{"formula": "B2O3-I", "xc": "DFT-PBEsol", "remark": "doubtful", "hole mass (harmonic mean over directions) [m_e]": 3.319}
{"formula": "ordered Hf0.4Zr0.6O2", "sg": "R-3m, no. 166", "xc": "LAK", "hole mass (harmonic mean over directions) [m_e]": 0.724}
{"formula": "Cs2PdF6", "sg": "Fm-3m, no. 225", "case": "-2% axial strain in the [111] direction", "xc": "WC", "hole mass (harmonic mean over directions) [m_e]": 3.889, "energy relative to the unstrained cell [meV/atom]": 0.524, "uniaxial stress, positive in tension [GPa]": -0.472}
{"formula": "SrPbHfTiO6", "sg": "Pm, no. 6", "case": "under 6 GPa", "xc": "optB88-vdW", "hole mass (harmonic mean over directions) [m_e]": 1.591}
{"formula": "TiO2-B", "case": "+3.6% axial strain in the [001] direction", "xc": "DFT (r2SCAN)", "hole mass (harmonic mean over directions) [m_e]": 3.382, "observed": "unstrained TiO2 (anatase, I41/amd): hole mass = 0.8 m_e"}
{"formula": "InSe", "case": "2D form", "xc": "DFT (r2SCAN)", "hole mass (harmonic mean over directions) [m_e]": 4.048}
{"formula": "HgZn3Te4", "sg": "Amm2", "case": "-3% uniaxial strain along [010], other dimensions held", "xc": "DFT (LDA)", "hole mass (harmonic mean over directions) [m_e]": 0.167, "energy relative to the unstrained cell [meV/atom]": 7.493, "uniaxial stress, positive in tension [GPa]": -2.824}
{"formula": "K2PdCl6", "sg": "Fm-3m, no. 225", "xc": "DFT-PBE", "remark": "doubtful", "hole mass (harmonic mean over directions) [m_e]": 1.636}
{"formula": "θ-Al2O3", "sg": "C2/m", "case": "-0.8% biaxial strain in the (001) plane", "xc": "SCAN", "hole mass (harmonic mean over directions) [m_e]": 3.810}
{"formula": "vacancy-ordered double perovskite K2TiCl6", "xc": "DFT (LDA)", "remark": "doubtful", "hole mass (harmonic mean over directions) [m_e]": 1.115}
{"formula": "ordered Mg0.5Zn0.5Ga2O4", "sg": "F-43m, no. 216", "xc": "DFT-PBE", "hole mass (harmonic mean over directions) [m_e]": 2.529}
{"formula": "cubic SrZrO3", "sg": "Pm-3m", "xc": "DFT-PBEsol", "remark": "doubtful", "hole mass (harmonic mean over directions) [m_e]": 1.248}
{"formula": "3C-SiC", "sg": "F-43m, no. 216", "case": "strained +2.4% in shear between [001] and [110]", "xc": "PBE+D4", "hole mass (harmonic mean over directions) [m_e]": 0.525, "energy relative to the unstrained cell [meV/atom]": 4.696, "shear stress [GPa]": 6.098, "observed": "unstrained SiC (3C, F-43m): hole mass = 0.45 m_e"}
{"formula": "ordered GeHf0.5Zr0.5O3", "sg": "R3m, no. 160", "xc": "DFT-PBEsol", "hole mass (harmonic mean over directions) [m_e]": 1.453}
{"formula": "cotunnite-type SrH2", "xc": "DFT-PBEsol", "hole mass (harmonic mean over directions) [m_e]": 2.425}
{"formula": "SrSc2Si2", "sg": "P4mm, no. 99", "xc": "DFT-PBE", "hole mass (harmonic mean over directions) [m_e]": 0.833}
{"formula": "Sc2O2Se", "sg": "I4/mmm", "case": "at 10 GPa", "xc": "rev-vdW-DF2", "hole mass (harmonic mean over directions) [m_e]": 0.465}
{"formula": "Pb4GeSeTe4", "sg": "R3m", "xc": "DFT-PBEsol", "hole mass (harmonic mean over directions) [m_e]": 0.212}
{"formula": "In2GaAlO6", "sg": "P-6m2", "xc": "PBE+D4", "hole mass (harmonic mean over directions) [m_e]": 1.886}
{"formula": "ZnSc2O4 spinel", "xc": "DFT (LDA)", "hole mass (harmonic mean over directions) [m_e]": 0.919, "shear modulus (Hill average) [GPa]": 79.81, "Young's modulus (Hill average) [GPa]": 208.1, "elastic constant C11 [GPa]": 260.1, "elastic constant C12 [GPa]": 134.6}
{"formula": "CuBiF4", "sg": "R-3m", "case": "at 10 GPa", "xc": "LAK", "remark": "doubtful", "hole mass (harmonic mean over directions) [m_e]": 5.951}
{"formula": "InGa5P6", "sg": "P3m1, no. 156", "xc": "vdW-DF", "hole mass (harmonic mean over directions) [m_e]": 0.223}
{"formula": "BaSr2Zn3O6", "sg": "C2, no. 5", "xc": "DFT-PBEsol", "hole mass (harmonic mean over directions) [m_e]": 2.243}
{"formula": "SiO2", "sg": "P6222", "xc": "DFT (r2SCAN)", "remark": "doubtful", "hole mass (harmonic mean over directions) [m_e]": 3.009}